Computed values

At the rev-vdW-DF2 level, HCOOH* dissociation to CHOH* + O* on CO/Mo(110) with 10.7 CO species/nm² (surface cell area 1.12 nm²) shows a d(O–C) at the transition state for the bond being cleaved of 2.10 Å, an imaginary frequency of the transition state (magnitude, rigid slab) of 192 1/cm, a Q_ads^TS (Bader, net) of -0.95 e and a zero-point energy contribution to the forward activation barrier of -0.10 eV.